Calculated properties

crystal  symmetry  system  theory  result
Ge₂SnSiO₈  Immm  neutral missing O atom (next to 2 Ge and 1 Sn), 36-atom host supercell  HSE06@PBE  calculated widest gap in the density of states around E_F 3.028 eV; calculated HOMO-LUMO gap 3.028 eV
Al₆O  R3̄m  Cl substitutional on O, 12.5% Cl substitution  PBE+D3(BJ)  calculated HOMO-LUMO gap 0.000 eV
SnTe₂ (001) surface  Pa3̄  film 7.5 angstroms in thickness  PET-OMAD-S (machine-learned potential)  specific surface energy 0.1 J/m²
ordered Sc₀.₅Al₀.₅N  R3̄m  -  DFT (PBEsol)  static dielectric constant κ 31